## orthorhombic RhScGe (#62)
HSE06 results
calculated energy band gap: 0.0 eV

## orthorhombic SnZnCd2Cs2Sb4 (#21)
HSE06 results
calculated energy band gap: 0.5 eV

## Sr4Be2Al6O3(BO3)8 (R32)
PBE0 results
calculated energy band gap: 7.0 eV

## rhombohedral Zr3Te4 (#160)
r2SCAN+rVV10 results
calculated energy band gap: 0.0 eV